Computed values

At the rev-vdW-DF2 level, the dissociation of adsorbed (CH3)3CNH2 into adsorbed CH3C(CH2)(CH3)NH2 and H on O-precovered Ru(0001) (9.8 O atoms per nm²) (1.02 nm² surface supercell) shows a dTS(C-H), breaking bond of 1.65 angstrom, an absolute value of the transition-state imaginary frequency, frozen slab of 765 cm⁻¹, a net charge on the adsorbate at the saddle point (Bader partitioning) of 0.12 e and a ΔZPE‡ (forward) of -0.17 eV.